First-principles data

Task: estimate the transition-state theory on ωB97M-V//r2SCAN+rVV10 result for MoO2Cl2 adsorbed on a full inhibitor layer of hexamethyldisilazane (bound by SiMe3(NHSiMe3) + H* → SiC3H9* + SiC3H11N; 2.8 per nm²), less one molecule per cell, on amorphous SiO₂ with 4.1 OH/nm² (in-plane cell area 1.45 nm²) (remark: not checked against measurements; one patch of a glass that a learned potential made; the slab has a lower form; with estimated vibrations).
Answer: log10 of the rate constant of molecular desorption in s⁻¹ (250 °C) 12.5